Simulation summary

| compound | symmetry | theory | remark | enthalpy of mixing ΔH<sub>mix</sub> from the P2/m end members PtSSe and PtTeSe [meV per atom] |
|---|---|---|---|---|
| Pt2TeSSe2 | C2/m | PET-OMAD-S (machine-learned potential) | doubtful: it includes the strain energy of another functional's geometry | 23.59 |